a freestanding (100)-oriented antipolar Pbca Hf0.5Zr0.5O2 thin film with a thickness of 6 cation layers (orientation referred to a 10.0 Å × 5.2 Å × 5.1 Å cell, cation planes alternately Hf and Zr, 1 surface O per 27 Å² on each face replaced with 2 F apiece) was studied in one-shot HSE06 on r2SCAN+rVV10 orbitals and geometries (remark: not checked against measurements; the k-mesh can miss a band edge), where its IP (average of both sides) equals 9.73 eV, its electron affinity E_vac − EC (avg. of both sides) equals 3.87 eV and its calculated band gap Eg (counting any surface states) equals 5.86 eV. Within one-shot HSE06 on r2SCAN+rVV10 orbitals and geometries, a free-standing (110) film of 4 cation layers cut from rutile (P42/mnm) GeO2 (2×1 cell, with 5 H2O taken up on each face per 36 Å² cell) (remark: not checked against measurements; some molecules are loosely bound and turn easily; sensitive to the arrangement of H; the k-mesh can miss a band edge) is found to have an IP (average of both sides) of 6.55 eV, an electron affinity E_vac − EC (avg. of both sides) of 2.42 eV and a calculated band gap Eg (counting any surface states) of 4.13 eV.